First-principles data

[PBEsol] IrNb3 (Pm-3n, No. 223), Ga at the Ir position, substitution level 1/8: N(E) within ~0.4 eV of EF = 0.792 states/eV per atom
[r2SCAN] high-temperature hexagonal barium monoaluminate, Br at the O position (5-fold site), x_Br = 4.17%: net spin magnetic moment per cell = 1 μB, largest local spin magnetic moment μ_spin = 0.033 μB
[r²SCAN+SOC] SnCdTlKTe4 (I222, No. 23): ΔEf = -0.58 eV atom⁻¹
[PBE0] CoZnTe2O6 (P21/c, No. 14): polycrystalline longitudinal sound velocity = 4.851 km s⁻¹, polycrystalline transverse sound velocity = 2.759 km s⁻¹, θD from elastic constants = 396.9 K
[r2SCAN] TlYMg (10-10) surface (P-62m, No. 189), t_film = 12.9 Å: N(E) within ~0.2 eV of EF = 0.581 states/eV per atom
[r²SCAN+rVV10] CoAgF4 (0 1 0) surface (Cmmm, No. 65), t_film = 10.9 Å (remark: not the ground state): electron affinity (EA) = 6.77 eV
[r2SCAN] SrPS4 (0 1 0) surface (P-1, No. 2), t_film = 12.7 Å: surface formation energy = 0.19 J/m²
[MACE-MPA-0 (machine-learned potential)] RhKRb2F6 (Fm-3m, No. 225), Tl at the K position, substitution level 1/4: substitutional energy = 2.30 eV
[BEEF-vdW] Zn4TaZr5 (P4/mmm, No. 123): N(E) within ~0.2 eV of EF = 0.732 states/eV per atom
[r2SCAN] Al2In4P2Sb3As (Pm, No. 6): mean interatomic distance between arsenic and its 4 nearest neighbouring atoms = 2.634 angstrom, mean interatomic distance between antimony and its 4 nearest neighbouring atoms = 2.756 angstrom
[r2SCAN] Sr5In3 (Fmmm), Cd substituting for In (site 1 of 3), 1 in 12: unit-cell parameter a = 12.46 angstrom, cell length b = 12.47 angstrom, lattice constant c = 16.40 angstrom, ⟨d⟩ from the doped site to its 10 NNs = 3.805 angstrom, volume change per atom = 0.129 %
[r²SCAN+rVV10] Ir4Cr (0 0 1) surface (I4/m, No. 87), t_film = 3.8 Å (remark: doubtful): WF = 5.28 eV